Calculated properties

At the r²SCAN+U level, interstitial O in Sr6Fe4O13 [Cmmm] shows a binding energy for single-O insertion of 0.68 eV, a partial atomic volume of a single added O atom of -4.8 Å³, a M$_{tot}$(host cell + one O atom) − M$_{tot}$(host cell) of 0.00 Bohr magnetons and an absolute value of the volume change upon addition of a single oxygen atom of 4.8 Å³.

At the r2SCAN meta-GGA level, Ni5Al4As2 [P-3m1] shows a volumetric mass density of 5.89 g/cm^3, an energy relative to competing phases of 76 meV per atom, an atomisation energy per atom of 4.43 eV per atom and a Fermi-level density of states of 0.39 per eV per atom.

According to r2SCAN meta-GGA, Mo5Os4Ir15 [P-6m2] has a rigidity modulus of 212 GPa and an E of 536 GPa.

According to r2SCAN meta-GGA, orthorhombic Mg$_2$InN [Cmcm] has a volumetric mass density of 4.39 g/cm^3, an energy relative to competing phases of 61 meV per atom, an atomisation energy per atom of 3.21 eV per atom and a Fermi-level density of states of 0.11 per eV per atom.

According to the study of a defect (r²SCAN, against HSE06's band edges), H in an interstitial position in rhombohedral NaGaSiO$_4$ [R3] has a defect formation energy (DFE) with E$_F$ at the center of the band gap, under defect-favoring growth conditions of 0.68 eV.

According to DFT-LDA, monoclinic RhPt$_5$Ge$_2$ [Cm] has a volumetric mass density of 17.51 g/cm^3, an energy relative to competing phases of 5 meV per atom and a Fermi-level density of states of 0.71 per eV per atom.

According to r2SCAN meta-GGA, tetragonal BaAg$_2$SiS$_4$ [I$\bar{4}$2m] has an optical dielectric constant calculated with r2SCAN of 5.74.

At the r2SCAN meta-GGA level, rhombohedral Lu$_{15}$In$_4$TiN$_{20}$ [R3m] shows a ΔH$_f$ of -1.6 eV per atom.

According to r2SCAN meta-GGA, tetragonal Sr$_2$FeO$_4$ [I4/mmm] has a volumetric mass density of 5.37 g/cm^3, an energy relative to competing phases of -22 meV per atom, an atomisation energy per atom of 5.33 eV per atom and a Fermi-level density of states of 0.11 per eV per atom.

According to r²SCAN+rVV10, trigonal Y$_2$ZrO$_4$F$_2$ [P$\bar{3}$m1] has an average volume per atom of 12 Å3/atom.

At the r2SCAN meta-GGA level, the (110) face of gamma-Cu$_5$Zn$_8$ shows a surface formation energy of 1.4 J/m².

According to HSEsol, orthorhombic CaZnSiO$_4$ [Pnma] has a calculated smallest direct gap of 5.12 eV, a volumetric mass density of 3.90 g/cm^3 and an energy relative to competing phases of 20 meV per atom.

At the r2SCAN meta-GGA level, the (001) face of tetragonal Ru$_3$Pt$_2$ [P4/nmm] shows a r2SCAN E$_{ads}$(H$_2$O, molecular) of -0.30 eV.

According to r2SCAN meta-GGA, hexagonal PdW$_4$S$_8$ [P6$_3$mc] has a calculated E$_{gap}$ of 0.8 eV.

At the r2SCAN meta-GGA level, Rh2Th2O7 [Fd-3m] shows a volumetric mass density of 9.08 g/cm^3, an energy relative to competing phases of 175 meV per atom and an atomisation energy per atom of 6.38 eV per atom.

At the HSE06 hybrid DFT level, triclinic BiScO$_4$ [P$\bar{1}$] shows a calculated E$_{gap}$ of 2.4 eV.

According to r2SCAN meta-GGA, the (131) surface of NiPd5 [Cmmm] has a surface formation energy of 1.5 J/m².

According to r2SCAN meta-GGA, Mn5Al8 [I4/m] (no spin) has a ΔH$_f$ of 0.0 eV per atom. In the lab, Mn5Al8 (R3m) shows a formation enthalpy of -40.8 kcal/mol, or -0.136 eV/atom (298 K).

According to r2SCAN meta-GGA, triclinic Sr$_5$CuIr$_4$O$_{18}$ [P1] has a highest magnetic moment on any atom of 0.96 Bohr magnetons and a net magnetization of 0.00 T.

According to r²SCAN+rVV10, matlockite PbClF has a K$_0$ of 60 GPa.

At the HSE06 hybrid DFT level, triclinic CdSn$_3$O$_7$ [P$\bar{1}$] shows an average volume per atom of 12 Å3/atom.

At the r2SCAN meta-GGA level, tetragonal TaNi$_{12}$Ge$_3$ [P4/mmm] shows a K$_0$ of 219 GPa.

According to r2SCAN meta-GGA, hexagonal ZrTiMnAl$_3$ [P6$_3$mc] has a ΔH$_f$ of -0.5 eV per atom.

According to r2SCAN meta-GGA, the (100) face of cubic PdTe$_2$ [Pa$\bar{3}$] (slab: large) has an adsorption energy E$_{ads}$ of H at the r2SCAN level of 0.40 eV, a r2SCAN E$_{ad}$(CO) of -0.26 eV and a r2SCAN adsorption energy of H relative to that of CO of 0.66 eV.